PBEsol predicts that MgCuZn2Se4 in I-42m has a B0 of 62 GPa. SevenNet-0 (machine-learned potential) gives Zr4InO2Se in P-6m2 a B0 of 186 GPa. PET-OMAD-S (machine-learned potential) predicts that the Y-Cu-Ir compound Y4Cu3Ir in Im-3m has a B0 of 88 GPa. PBEsol gives Al2B4N5P in R3 a B0 of 210 GPa.